DFT results

LiBaCuS2 in Fddd, (012) surface by r2SCAN → surface energy σ 0.5 J/m2